First-principles data

## amorphous SiO2 surface model (OH coverage = 4.1 nm⁻²), band of the C-C stretch of CH bonded to two C and Hf (the lower in wavenumber of 2 such; one mode per cell) at the reacting site before the step O-H* + O-Hf(C5H5)(NMe2)2* → (O)2Hf(C5H5)(NMe2)* + HNMe2 (earlier: HfCp(NMe2)3 binds at O-H and loses NMe2 as HNMe2), supercell cross-section 1.5 nm²
r2SCAN+rVV10 results
remark: such values missed their lab check in r2SCAN+rVV10; one small patch, and a learned potential made the glass
harmonic wavenumber: 1147 cm-1
harmonic wavenumber with D in place of H: 1088 cm-1